adsorbate-free Rh(111), surface Rh atom (bonded to H and 9 Rh, and to C of the adsorbate; 0.3 Å above the adsorbate-free surface's top heavy atom) beside the adsorbed product of the step C5H5* → C5H4* + H* (earlier: Cp is adsorbed alone), adsorbed at an areal density of 1.01/nm² | r2SCAN+rVV10 (remark: the product may have lower forms) | bond length Rh-H 1.78 Å | shortest bond length Rh-Rh 2.69 Å | longest bond length Rh-Rh 2.90 Å | bond length Rh-C (to the adsorbate) 2.03 Å